DFT results

transition-state theory on optB88-vdW//r2SCAN+rVV10 gives MoOCl4 adsorbed on a full inhibitor layer of 3-hexyne (bound by hexyne → C6H9* + ½ H2; 3.4 per nm²), less one molecule per cell, on bare W(110) (1.48 nm² cell) (remark: not checked against measurements; with estimated vibrations) an Arrhenius E_des for intact molecular desorption at 400 °C of 2.84 eV, a base-10 logarithm of the rate constant for desorption of the intact molecule in s⁻¹ at 250 °C of -9.4, a base-10 logarithm of the rate constant for desorption of the intact molecule in s⁻¹ at 400 °C of -3.3 and a base-10 logarithm of the rate constant for desorption of the intact molecule in s⁻¹ at 550 °C of 0.6.

transition-state theory on HSE06-D3(BJ)//r2SCAN+rVV10 gives SiH2I2 adsorbed on a-SiO₂ slab with 4.1 surface OH per nm² (supercell area of 1.45 nm²) (remark: not checked against measurements; one patch of a glass that a learned potential made; the slab has a lower form) an Arrhenius E_des for intact molecular desorption at 250 °C of 0.85 eV, a base-10 logarithm of the rate constant for desorption of the intact molecule in s⁻¹ at 150 °C of 6.6, a base-10 logarithm of the rate constant for desorption of the intact molecule in s⁻¹ at 250 °C of 8.5, a base-10 logarithm of the rate constant for desorption of the intact molecule in s⁻¹ at 350 °C of 9.8 and a base-10 logarithm of the rate constant for desorption of the intact molecule in s⁻¹ at 450 °C of 10.7.

transition-state theory on optB88-vdW//r2SCAN+rVV10 predicts that (2,4-dimethylpentadienyl)(ethylcyclopentadienyl)ruthenium adsorbed on a full inhibitor layer of acetylacetone (enol) (bound by Hacac + NH2* → C5H7O2* + NH3; 3.4 per nm²) on a-Si₃N₄ slab terminated by NH₂ (4.3 nm⁻²) and NH (4.3 nm⁻²) (supercell area of 1.16 nm²) (remark: not checked against measurements; one patch of a glass that a learned potential made; the slab has a lower form; with estimated vibrations) has an Arrhenius E_des for intact molecular desorption at 250 °C of 0.83 eV, a base-10 logarithm of the rate constant for desorption of the intact molecule in s⁻¹ at 150 °C of 9.0, a base-10 logarithm of the rate constant for desorption of the intact molecule in s⁻¹ at 250 °C of 10.9 and a base-10 logarithm of the rate constant for desorption of the intact molecule in s⁻¹ at 350 °C of 12.2.

transition-state theory on r2SCAN+rVV10 predicts that dimethylbis(methylcyclopentadienyl)hafnium adsorbed on a full inhibitor layer of aniline (bound by aniline + OH* → C6H6N* + H2O; 4.2 per nm²), less one molecule per cell, on a-HfO₂ slab with 6.7 surface OH per nm² (supercell area of 1.19 nm²) (remark: not checked against measurements; one patch of a glass that a learned potential made; with estimated vibrations) has an Arrhenius E_des for intact molecular desorption at 250 °C of 0.72 eV, a log10 of the pre-exponential factor for molecular desorption in s⁻¹ at 250 °C of 18.4, a base-10 logarithm of the rate constant for desorption of the intact molecule in s⁻¹ at 150 °C of 9.7, a base-10 logarithm of the rate constant for desorption of the intact molecule in s⁻¹ at 250 °C of 11.4 and a base-10 logarithm of the rate constant for desorption of the intact molecule in s⁻¹ at 350 °C of 12.5.

transition-state theory on r2SCAN+rVV10 predicts that tricarbonyl(trimethylenemethane)ruthenium adsorbed on a full inhibitor layer of bis(dimethylamino)dimethylsilane (bound by SiMe2(NMe2)2 + H* → SiC4H12N* + C2H7N; 2.0 per nm²) on a-TiO₂ slab with 4.1 surface OH per nm² (supercell area of 1.46 nm²) (remark: not checked against measurements; one patch of a glass that a learned potential made; with estimated vibrations) has an Arrhenius E_des for intact molecular desorption at 250 °C of 0.50 eV, a log10 of the pre-exponential factor for molecular desorption in s⁻¹ at 250 °C of 17.6, a base-10 logarithm of the rate constant for desorption of the intact molecule in s⁻¹ at 150 °C of 11.5 and a base-10 logarithm of the rate constant for desorption of the intact molecule in s⁻¹ at 250 °C of 12.7.

transition-state theory on r2SCAN+rVV10 gives MoOF4 adsorbed on a full inhibitor layer of (dimethylamino)trimethylsilane (bound by SiMe3(NMe2) → SiC5H14N* + ½ H2; 2.0 per nm²) on bare Mo(110) slab (supercell area of 1.54 nm²) (remark: not checked against measurements; the inhibitors move aside, over an unknown barrier; with estimated vibrations) an Arrhenius E_des for intact molecular desorption at 400 °C of 3.67 eV, a log10 of the pre-exponential factor for molecular desorption in s⁻¹ at 400 °C of 17.2, a base-10 logarithm of the rate constant for desorption of the intact molecule in s⁻¹ at 250 °C of -18.2, a base-10 logarithm of the rate constant for desorption of the intact molecule in s⁻¹ at 400 °C of -10.3 and a base-10 logarithm of the rate constant for desorption of the intact molecule in s⁻¹ at 550 °C of -5.3.

transition-state theory on rev-vdW-DF2//r2SCAN+rVV10 gives tetrakis(tert-butoxo)hafnium adsorbed on bare Ru(0001) slab (supercell area of 1.57 nm²) (remark: this method missed its lab check on desorption) an Arrhenius E_des for intact molecular desorption at 250 °C of 2.15 eV, a base-10 logarithm of the rate constant for desorption of the intact molecule in s⁻¹ at 150 °C of -3.0, a base-10 logarithm of the rate constant for desorption of the intact molecule in s⁻¹ at 250 °C of 2.0, a base-10 logarithm of the rate constant for desorption of the intact molecule in s⁻¹ at 350 °C of 5.3 and a base-10 logarithm of the rate constant for desorption of the intact molecule in s⁻¹ at 450 °C of 7.6.

transition-state theory on r2SCAN+rVV10 predicts that RuO4 adsorbed on a full inhibitor layer of butylphosphonic acid (bound by BuPO3H2 → PC4H10O3* + ½ H2; 5.4 per nm²), less one molecule per cell, on bare Cu(111) slab (supercell area of 1.48 nm²) (remark: not checked against measurements; it binds more strongly between the inhibitors; the adsorbed precursor is ionized, so this holds only at about one per cell; the reference layer relaxed to a lower form; with estimated vibrations) has an Arrhenius E_des for intact molecular desorption at 250 °C of 0.76 eV, a log10 of the pre-exponential factor for molecular desorption in s⁻¹ at 250 °C of 15.4, a base-10 logarithm of the rate constant for desorption of the intact molecule in s⁻¹ at 150 °C of 6.3, a base-10 logarithm of the rate constant for desorption of the intact molecule in s⁻¹ at 250 °C of 8.0 and a base-10 logarithm of the rate constant for desorption of the intact molecule in s⁻¹ at 350 °C of 9.2.

transition-state theory on HSE06-D3(BJ)//r2SCAN+rVV10 gives H2 adsorbed on Co native oxide surface model: wurtzite CoO(0001), 5.7 OH/nm², all bridging (supercell area of 1.40 nm²) (remark: not checked against measurements) an Arrhenius E_des for intact molecular desorption at 250 °C of 0.03 eV, a base-10 logarithm of the rate constant for desorption of the intact molecule in s⁻¹ at 150 °C of 12.7, a base-10 logarithm of the rate constant for desorption of the intact molecule in s⁻¹ at 250 °C of 12.8, a base-10 logarithm of the rate constant for desorption of the intact molecule in s⁻¹ at 350 °C of 12.8 and a base-10 logarithm of the rate constant for desorption of the intact molecule in s⁻¹ at 450 °C of 12.8.

transition-state theory on r2SCAN+rVV10 predicts that MoO2Cl2 adsorbed on a full inhibitor layer of 3-hexyne (bound by hexyne → C6H9* + ½ H2; 3.4 per nm²) on bare Co(0001) (1.47 nm² cell) (remark: not checked against measurements; with estimated vibrations) has an Arrhenius E_des for intact molecular desorption at 400 °C of 0.71 eV, a log10 of the pre-exponential factor for molecular desorption in s⁻¹ at 400 °C of 17.2, a base-10 logarithm of the rate constant for desorption of the intact molecule in s⁻¹ at 250 °C of 10.3, a base-10 logarithm of the rate constant for desorption of the intact molecule in s⁻¹ at 400 °C of 11.9 and a base-10 logarithm of the rate constant for desorption of the intact molecule in s⁻¹ at 550 °C of 12.8.

transition-state theory on r2SCAN+rVV10 predicts that MoOCl4 adsorbed on a full inhibitor layer of bis(dimethylamino)dimethylsilane (bound by SiMe2(NMe2)2 + H* → SiC4H12N* + C2H7N; 1.8 per nm²), less one molecule per cell, on a-Al₂O₃ slab with 7.2 surface OH per nm² (supercell area of 1.11 nm²) (remark: not checked against measurements; one patch of a glass that a learned potential made; the slab has a lower form; with estimated vibrations) has an Arrhenius E_des for intact molecular desorption at 400 °C of 1.03 eV, a log10 of the pre-exponential factor for molecular desorption in s⁻¹ at 400 °C of 17.6, a base-10 logarithm of the rate constant for desorption of the intact molecule in s⁻¹ at 250 °C of 7.7, a base-10 logarithm of the rate constant for desorption of the intact molecule in s⁻¹ at 400 °C of 9.9 and a base-10 logarithm of the rate constant for desorption of the intact molecule in s⁻¹ at 550 °C of 11.3.

transition-state theory on optB88-vdW//r2SCAN+rVV10 predicts that MoOF4 adsorbed on a full inhibitor layer of bis(dimethylamino)dimethylsilane (bound by SiMe2(NMe2)2 → SiC4H12N* + C2H6N*; 1.1 per nm²) on clean (100)-oriented TiN surface (supercell area of 1.78 nm²) (remark: not checked against measurements; its electronic state is in doubt; with estimated vibrations) has an Arrhenius E_des for intact molecular desorption at 400 °C of 4.44 eV, a base-10 logarithm of the rate constant for desorption of the intact molecule in s⁻¹ at 250 °C of -24.5, a base-10 logarithm of the rate constant for desorption of the intact molecule in s⁻¹ at 400 °C of -14.9 and a base-10 logarithm of the rate constant for desorption of the intact molecule in s⁻¹ at 550 °C of -8.8.